Relaxed structures from a DFT study of Cd on Zn's site at the perfect screw dislocation in ZnTe (F-43m)

They can include metastable forms and reference structures, such as a clean host or a free molecule. Learned potentials proposed many of the starting structures, and made any amorphous part.

The defect in the dipole's cell (CdTe288Zn287), relaxed in r2SCAN:
576
Lattice="22.9788 -21.1906 2.1604 22.2197 21.1906 -2.162 0 0 17.2967" pbc="T T T"
Zn 32.458 11.052 -1.028
Te 14.887 10.086 -0.865
Te 29.944 10.22 -0.789
Zn 14.907 7.437 -0.747
Zn 17.388 10.966 -0.693
Te 17.385 13.612 -0.692
Zn 27.393 14.599 -0.669
Te 19.931 6.578 -0.555
Te 27.442 6.675 -0.573
Te 22.417 10.137 -0.578
Zn 24.907 11.051 -0.621
Te 24.898 13.7 -0.58
Zn 19.873 14.519 -0.572
Zn 22.418 7.489 -0.516
Zn 19.958 3.93 -0.363
Zn 27.444 4.037 -0.389
Te 19.851 17.165 -0.433
Zn 22.33 18.081 -0.39
Te 24.984 3.094 -0.29
Te 22.24 20.725 -0.11
Te 22.622 -0.469 0.069
Zn 17.655 0.377 0.067
Zn 25.08 0.462 0.06
Te 15.211 -0.554 0.158
Te 30.025 -0.416 0.159
Zn 22.712 -3.112 0.349
Te 6.108 3.155 0.336
Te 27.751 -3.942 0.462
Zn 38.772 3.873 0.473
Zn 15.233 -3.171 0.562
Zn 30.263 -3.085 0.58
Zn 8.557 4.101 0.64
Te 36.288 2.946 0.701
Te 8.594 6.723 0.767
Te 32.82 -7.49 0.877
Zn 12.749 -6.667 0.961
Te 12.744 -4.036 0.968
Zn 33.731 7.496 0.985
Te 11.111 10.146 1.033
Zn 11.126 7.497 1.136
Te 33.724 10.145 1.089
Te 10.227 -7.489 1.245
Zn 35.342 -6.667 1.16
Te 35.339 -4.036 1.152
Zn 13.628 10.982 1.263
Te 13.69 2.946 1.419
Te 31.2 6.72 1.355
Zn 28.671 11.094 1.392
Zn 7.663 -3.084 1.54
Zn 31.161 4.098 1.482
Te 16.163 6.534 1.456
Te 18.649 10.092 1.487
Te 26.177 10.19 1.529
Te 28.67 13.74 1.464
Zn 16.123 14.488 1.459
Zn 37.829 -3.171 1.558
Zn 16.175 3.872 1.647
Zn 18.656 7.442 1.582
Zn 26.172 7.544 1.588
Zn 21.14 11.002 1.562
Te 21.136 13.651 1.587
Zn 23.626 14.559 1.597
Te 5.15 -3.939 1.657
Te 23.69 6.623 1.655
Te 23.6 17.208 1.747
Te 21.239 3.056 1.837
Te 28.713 3.15 1.786
Zn 23.712 3.98 1.843
Te 37.808 -0.554 1.96
Te 7.424 -0.414 1.962
Zn 40.249 0.382 2.055
Zn 2.476 0.471 2.064
Zn 13.82 0.316 2.218
Zn 21.367 0.421 2.2
Te 18.913 -0.511 2.254
Te 26.336 -0.436 2.257
Zn 28.771 0.535 2.266
Te 21.616 -18.13 2.445
Zn 24.087 -17.203 2.44
Zn 9.686 0.694 2.442
Te 23.982 -3.984 2.536
Zn 18.97 -3.152 2.543
Zn 4.839 4.04 2.512
Te 24.062 -14.559 2.628
Zn 26.468 -3.08 2.584
Te 40.078 3.006 2.572
Zn 19.035 -13.748 2.7
Zn 26.545 -13.643 2.695
Zn 21.522 -10.189 2.722
Te 21.518 -7.541 2.696
Zn 24.006 -6.632 2.686
Te 16.495 -4.064 2.715
Te 16.542 -14.655 2.827
Te 19.031 -11.098 2.794
Te 26.544 -10.999 2.755
Te 29.046 -7.451 2.819
Zn 16.507 -6.701 2.824
Te 31.57 -3.921 2.816
Te 9.868 3.254 2.832
Zn 29.038 -10.097 2.892
Zn 14.018 -10.207 3.02
Zn 31.558 -6.578 2.991
Te 34.239 -0.497 3.001
Zn 35.041 3.929 2.977
Te 14.008 -7.566 3.087
Te 34.994 6.581 3.091
Zn 11.503 -3.089 3.162
Zn 34.099 -3.088 3.282
Zn 32.457 11.051 3.292
Te 36.602 -7.567 3.356
Te 11.643 -0.498 3.441
Te 12.392 6.581 3.354
Zn 8.964 -6.578 3.454
Zn 12.441 3.929 3.467
Zn 29.926 7.581 3.54
Te 14.886 10.086 3.457
Te 29.942 10.219 3.524
Te 8.973 -3.92 3.628
Te 32.469 3.254 3.616
Zn 14.906 7.437 3.577
Zn 17.387 10.967 3.631
Te 17.385 13.613 3.633
Te 39.091 -4.064 3.728
Te 27.441 6.674 3.746
Te 22.416 10.136 3.71
Zn 24.906 11.051 3.697
Te 24.897 13.699 3.744
Zn 27.393 14.598 3.655
Te 19.93 6.578 3.769
Zn 22.418 7.488 3.801
Zn 19.873 14.519 3.751
Zn 41.566 -3.15 3.9
Zn 3.866 -3.074 3.861
Te 17.482 3.002 3.873
Zn 27.444 4.036 3.933
Te 19.851 17.166 3.889
Zn 22.33 18.081 3.934
Zn 32.286 0.694 4.007
Te 24.983 3.092 4.023
Zn 19.957 3.93 3.962
Te 41.508 -0.509 4.189
Te 3.731 -0.428 4.188
Zn 36.417 0.316 4.223
Zn 43.963 0.424 4.243
Zn 6.167 0.539 4.181
Te 22.24 20.725 4.214
Te 22.622 -0.47 4.393
Zn 17.655 0.376 4.391
Zn 25.08 0.461 4.38
Te 15.211 -0.554 4.482
Te 30.025 -0.415 4.486
Te 25.354 -18.085 4.577
Zn 20.334 -17.257 4.645
Te 20.234 -4.029 4.717
Zn 22.712 -3.112 4.673
Te 6.106 3.153 4.66
Te 20.308 -14.611 4.837
Zn 22.794 -13.696 4.803
Te 27.75 -3.942 4.788
Zn 38.771 3.876 4.797
Te 27.811 -14.512 4.858
Te 22.788 -11.049 4.88
Zn 25.278 -10.139 4.909
Te 25.276 -7.491 4.864
Zn 20.255 -6.674 4.856
Zn 15.233 -3.171 4.885
Zn 30.263 -3.085 4.906
Zn 15.288 -13.752 5.029
Zn 17.772 -10.222 4.974
Te 17.767 -7.578 4.974
Zn 27.771 -6.593 4.953
Te 36.288 2.946 5.025
Zn 8.555 4.099 4.963
Zn 30.297 -13.608 5.064
Te 15.273 -11.104 5.15
Te 30.302 -10.971 5.077
Te 8.591 6.721 5.091
Te 32.82 -7.49 5.199
Zn 32.819 -10.139 5.309
Zn 12.748 -6.667 5.284
Te 12.744 -4.037 5.292
Zn 33.729 7.497 5.31
Te 11.102 10.143 5.353
Te 33.718 10.146 5.413
Zn 35.342 -6.667 5.482
Te 35.339 -4.036 5.475
Zn 11.123 7.494 5.458
Te 10.227 -7.49 5.568
Zn 13.613 10.983 5.576
Te 13.689 2.945 5.743
Te 31.197 6.722 5.68
Zn 28.684 11.094 5.708
Zn 31.158 4.1 5.807
Te 16.162 6.533 5.78
Te 18.648 10.092 5.811
Te 26.196 10.188 5.836
Te 28.672 13.741 5.787
Zn 16.122 14.489 5.782
Zn 37.828 -3.17 5.88
Zn 7.663 -3.085 5.864
Zn 18.655 7.44 5.906
Zn 26.174 7.542 5.909
Zn 21.14 11.002 5.851
Te 21.137 13.651 5.911
Zn 23.627 14.56 5.921
Te 5.15 -3.94 5.982
Zn 16.174 3.87 5.971
Te 23.698 6.603 5.962
Te 28.709 3.153 6.111
Te 23.601 17.209 6.071
Te 21.238 3.053 6.16
Zn 23.715 3.965 6.16
Te 37.808 -0.553 6.283
Te 7.422 -0.415 6.286
Zn 40.249 0.384 6.372
Zn 2.475 0.471 6.388
Zn 13.82 0.315 6.542
Zn 21.366 0.419 6.524
Te 18.912 -0.514 6.577
Te 26.333 -0.431 6.582
Zn 28.769 0.538 6.59
Te 21.616 -18.132 6.769
Zn 24.087 -17.204 6.764
Zn 9.684 0.691 6.766
Zn 4.839 4.04 6.836
Te 23.981 -3.983 6.86
Zn 18.97 -3.154 6.867
Zn 26.467 -3.076 6.909
Te 40.078 3.008 6.893
Te 24.062 -14.561 6.952
Zn 19.035 -13.748 7.024
Zn 26.546 -13.644 7.019
Zn 21.522 -10.189 7.047
Te 21.518 -7.541 7.021
Zn 24.007 -6.631 7.011
Te 16.494 -4.065 7.039
Te 19.031 -11.098 7.119
Te 26.546 -10.999 7.079
Te 29.047 -7.451 7.143
Zn 16.506 -6.703 7.148
Te 31.571 -3.921 7.141
Te 16.542 -14.654 7.151
Zn 29.04 -10.098 7.215
Te 9.864 3.251 7.156
Zn 14.014 -10.208 7.345
Zn 31.56 -6.579 7.315
Te 34.24 -0.498 7.326
Zn 35.041 3.929 7.301
Te 14.006 -7.566 7.411
Te 34.993 6.581 7.415
Zn 11.503 -3.09 7.485
Zn 34.1 -3.089 7.606
Zn 32.452 11.051 7.619
Te 36.6 -7.566 7.678
Te 12.384 6.576 7.677
Zn 8.965 -6.578 7.777
Te 11.643 -0.499 7.764
Zn 12.436 3.924 7.79
Te 14.856 10.081 7.77
Te 32.469 3.254 7.939
Zn 14.898 7.43 7.899
Zn 29.922 7.584 7.866
Te 22.479 10.094 7.939
Te 29.934 10.221 7.854
Zn 17.346 10.966 7.932
Te 8.974 -3.92 7.952
Zn 24.939 11.052 8.003
Te 17.383 13.612 7.955
Zn 27.395 14.6 7.978
Te 39.09 -4.062 8.05
Te 19.93 6.576 8.094
Te 27.436 6.678 8.073
Zn 22.429 7.46 8.109
Te 24.901 13.701 8.068
Zn 19.86 14.553 8.055
Zn 3.867 -3.073 8.185
Zn 41.56 -3.134 8.213
Te 17.481 2.998 8.197
Te 19.845 17.194 8.202
Zn 32.286 0.694 8.33
Zn 19.956 3.929 8.285
Zn 27.441 4.039 8.258
Zn 22.331 18.089 8.256
Te 24.979 3.1 8.353
Te 41.506 -0.497 8.509
Te 3.731 -0.427 8.512
Zn 36.418 0.316 8.547
Zn 6.167 0.539 8.505
Te 22.241 20.732 8.537
Zn 43.963 0.428 8.565
Te 22.622 -0.468 8.718
Zn 17.654 0.373 8.714
Zn 25.077 0.467 8.706
Te 15.21 -0.557 8.806
Te 30.024 -0.415 8.809
Te 25.354 -18.085 8.901
Zn 20.334 -17.257 8.967
Te 20.234 -4.029 9.041
Zn 22.711 -3.111 8.998
Te 6.106 3.154 8.984
Zn 22.794 -13.696 9.126
Te 27.75 -3.941 9.112
Zn 38.772 3.875 9.121
Te 20.308 -14.61 9.161
Te 27.811 -14.512 9.182
Te 22.789 -11.049 9.204
Zn 25.279 -10.139 9.232
Te 25.276 -7.491 9.188
Zn 20.255 -6.674 9.18
Zn 15.232 -3.173 9.21
Zn 30.263 -3.085 9.23
Zn 17.771 -10.223 9.298
Te 17.767 -7.578 9.298
Zn 27.771 -6.593 9.276
Te 36.288 2.946 9.349
Zn 8.555 4.099 9.288
Zn 15.287 -13.752 9.353
Zn 30.297 -13.609 9.389
Te 30.304 -10.971 9.402
Te 8.591 6.721 9.416
Te 15.272 -11.104 9.474
Te 32.821 -7.491 9.524
Zn 32.822 -10.141 9.636
Zn 12.747 -6.668 9.609
Te 12.743 -4.038 9.617
Zn 33.728 7.496 9.634
Te 11.105 10.143 9.682
Te 33.718 10.145 9.737
Zn 35.344 -6.669 9.807
Te 35.341 -4.038 9.8
Zn 11.123 7.494 9.784
Te 10.225 -7.49 9.893
Zn 13.621 10.981 9.912
Te 31.196 6.722 10.003
Zn 28.668 11.094 10.041
Te 13.678 2.934 10.067
Zn 31.157 4.101 10.131
Te 16.137 6.507 10.104
Te 18.507 10.038 10.129
Te 28.669 13.741 10.112
Zn 16.124 14.487 10.107
Zn 37.831 -3.171 10.206
Zn 7.666 -3.083 10.187
Zn 18.628 7.401 10.23
Zn 26.17 7.546 10.237
Te 26.173 10.192 10.177
Cd 21.133 10.999 10.215
Te 21.138 13.796 10.237
Zn 23.653 14.597 10.245
Te 5.153 -3.937 10.305
Zn 16.163 3.851 10.295
Te 23.686 6.626 10.303
Te 28.708 3.153 10.435
Te 23.615 17.239 10.396
Te 21.238 3.056 10.485
Zn 23.71 3.982 10.49
Te 37.808 -0.554 10.608
Te 7.424 -0.414 10.609
Zn 40.25 0.382 10.699
Zn 2.477 0.475 10.712
Zn 21.366 0.421 10.849
Te 18.912 -0.512 10.902
Te 26.333 -0.43 10.906
Zn 13.815 0.308 10.866
Zn 28.769 0.538 10.914
Te 21.616 -18.129 11.092
Zn 24.087 -17.202 11.087
Zn 9.686 0.694 11.09
Te 23.981 -3.983 11.184
Zn 18.97 -3.153 11.191
Zn 26.467 -3.076 11.233
Te 40.079 3.007 11.219
Zn 4.839 4.042 11.16
Te 24.062 -14.559 11.276
Zn 19.035 -13.748 11.348
Zn 26.546 -13.643 11.343
Te 21.518 -7.541 11.345
Zn 24.007 -6.631 11.335
Te 19.031 -11.098 11.443
Te 26.546 -10.998 11.403
Zn 21.521 -10.189 11.37
Te 16.494 -4.065 11.363
Te 16.542 -14.655 11.475
Zn 29.04 -10.097 11.539
Te 29.047 -7.451 11.467
Zn 16.506 -6.703 11.472
Te 31.571 -3.922 11.465
Te 9.865 3.253 11.481
Zn 31.56 -6.579 11.639
Zn 35.041 3.929 11.625
Zn 14.014 -10.208 11.669
Te 14.006 -7.566 11.736
Te 34.241 -0.499 11.65
Te 34.993 6.58 11.739
Zn 11.501 -3.092 11.81
Zn 34.101 -3.09 11.93
Zn 32.452 11.051 11.943
Te 36.602 -7.568 12.005
Te 12.385 6.577 12.004
Zn 8.963 -6.579 12.102
Te 11.639 -0.501 12.091
Zn 12.439 3.926 12.116
Te 14.858 10.082 12.118
Zn 14.9 7.432 12.228
Zn 29.922 7.583 12.191
Te 29.935 10.221 12.178
Te 8.972 -3.921 12.277
Te 32.469 3.253 12.262
Zn 17.351 10.966 12.3
Te 17.386 13.612 12.282
Zn 27.394 14.6 12.304
Te 39.092 -4.064 12.377
Te 19.929 6.575 12.417
Te 27.436 6.678 12.397
Zn 24.94 11.052 12.369
Te 24.899 13.701 12.392
Zn 19.861 14.555 12.421
Zn 3.881 -3.056 12.508
Zn 41.564 -3.143 12.548
Te 17.48 2.998 12.522
Zn 22.429 7.455 12.474
Te 22.482 10.092 12.493
Te 19.846 17.193 12.55
Zn 19.955 3.928 12.611
Zn 27.44 4.039 12.583
Zn 22.333 18.09 12.584
Zn 32.286 0.693 12.653
Te 24.978 3.101 12.677
Te 41.508 -0.503 12.837
Te 3.737 -0.415 12.836
Zn 6.174 0.546 12.829
Zn 36.418 0.315 12.872
Zn 43.964 0.427 12.891
Te 22.242 20.732 12.863
Te 22.621 -0.468 13.042
Zn 17.653 0.373 13.04
Zn 25.077 0.467 13.029
Te 15.209 -0.556 13.13
Te 30.024 -0.415 13.132
Te 25.354 -18.081 13.225
Zn 20.334 -17.257 13.292
Zn 22.711 -3.111 13.322
Te 6.108 3.159 13.309
Te 20.234 -4.028 13.365
Te 27.751 -3.941 13.435
Zn 38.772 3.874 13.445
Te 20.308 -14.61 13.485
Te 27.811 -14.511 13.506
Zn 22.794 -13.695 13.45
Te 22.789 -11.049 13.528
Te 25.276 -7.491 13.512
Zn 20.255 -6.674 13.504
Zn 15.232 -3.172 13.534
Zn 17.771 -10.223 13.622
Zn 25.278 -10.139 13.557
Te 17.767 -7.578 13.623
Zn 27.772 -6.593 13.6
Zn 30.263 -3.085 13.554
Zn 8.557 4.102 13.613
Zn 15.287 -13.753 13.677
Zn 30.297 -13.608 13.713
Te 30.303 -10.97 13.726
Te 36.289 2.945 13.673
Te 8.591 6.723 13.741
Te 15.272 -11.104 13.797
Te 32.821 -7.491 13.848
Zn 12.747 -6.668 13.934
Te 12.743 -4.037 13.941
Zn 32.82 -10.14 13.961
Zn 33.729 7.496 13.958
Te 11.1 10.144 14.01
Zn 35.344 -6.669 14.132
Te 35.341 -4.038 14.124
Zn 11.123 7.495 14.11
Te 33.718 10.145 14.061
Te 10.226 -7.49 14.217
Zn 13.611 10.983 14.246
Te 31.197 6.722 14.327
Te 13.689 2.945 14.392
Te 16.162 6.533 14.428
Zn 28.686 11.096 14.372
Te 28.672 13.742 14.437
Zn 16.123 14.488 14.431
Zn 37.831 -3.171 14.531
Zn 7.665 -3.083 14.513
Zn 31.158 4.1 14.454
Te 18.65 10.092 14.459
Te 26.199 10.189 14.519
Te 5.153 -3.937 14.63
Zn 16.174 3.871 14.619
Te 23.698 6.606 14.645
Zn 18.656 7.441 14.554
Zn 26.175 7.543 14.565
Zn 21.141 11.003 14.569
Te 21.137 13.652 14.56
Zn 23.627 14.56 14.569
Te 23.601 17.21 14.719
Te 21.239 3.054 14.81
Te 28.709 3.152 14.758
Zn 23.716 3.967 14.824
Te 37.809 -0.554 14.932
Te 7.426 -0.412 14.934
Zn 40.251 0.381 15.025
Zn 2.478 0.476 15.037
Te 18.912 -0.513 15.227
Te 26.333 -0.431 15.229
Zn 13.82 0.315 15.191
Zn 21.366 0.42 15.173
Zn 28.769 0.538 15.237
Te 21.616 -18.13 15.417
Zn 24.087 -17.202 15.412
Zn 9.688 0.695 15.414
Te 23.981 -3.983 15.508
Zn 18.97 -3.154 15.515
Te 40.079 3.006 15.543
Zn 4.84 4.043 15.485
Te 24.062 -14.559 15.6
Zn 26.467 -3.076 15.556
Zn 19.035 -13.748 15.672
Zn 26.545 -13.643 15.667
Te 26.546 -10.998 15.727
Zn 21.522 -10.189 15.694
Te 21.518 -7.541 15.669
Zn 24.007 -6.631 15.658
Te 16.494 -4.065 15.687
Te 16.542 -14.655 15.799
Te 19.031 -11.098 15.766
Te 29.047 -7.451 15.791
Zn 16.506 -6.702 15.796
Te 31.571 -3.922 15.788
Te 9.869 3.255 15.805
Zn 29.04 -10.097 15.864
Zn 35.042 3.928 15.948
Zn 14.014 -10.208 15.992
Zn 31.56 -6.579 15.964
Te 34.242 -0.499 15.974
Te 14.006 -7.566 16.06
Zn 11.504 -3.088 16.135
Te 34.994 6.58 16.063
Te 36.6 -7.567 16.331
Zn 34.101 -3.089 16.254
Te 12.392 6.581 16.327
Zn 8.965 -6.576 16.427
Te 11.644 -0.497 16.414
Zn 12.442 3.929 16.44
Zn 29.926 7.582 16.516
Te 8.974 -3.919 16.602
Te 32.47 3.253 16.586
Te 39.091 -4.064 16.702
Zn 3.867 -3.072 16.833
Te 17.482 3.002 16.846
Zn 41.56 -3.137 16.883
Zn 32.287 0.693 16.977
Te 41.507 -0.5 17.166
Te 3.732 -0.426 17.16
Zn 36.418 0.316 17.196
Zn 43.964 0.427 17.217
Zn 6.169 0.54 17.153
Te 25.355 -18.081 17.55
Zn 20.334 -17.257 17.617
Te 20.234 -4.029 17.689
Te 20.308 -14.61 17.81
Te 27.811 -14.51 17.831
Zn 22.794 -13.696 17.775
Te 25.276 -7.491 17.836
Zn 20.255 -6.674 17.829
Te 22.788 -11.049 17.852
Zn 17.772 -10.223 17.946
Zn 25.278 -10.139 17.881
Te 17.767 -7.578 17.946
Zn 27.771 -6.594 17.924
Zn 15.288 -13.753 18.001
Zn 30.297 -13.607 18.038
Te 15.273 -11.104 18.121
Te 30.301 -10.97 18.052
Zn 32.818 -10.139 18.288
